Simulation summary

Calculations on Pb₃Si₅ (space group C222) with MS2 (remark: doubtful: it includes the strain energy of another functional's geometry) yield a formation energy of 0.43 eV per atom.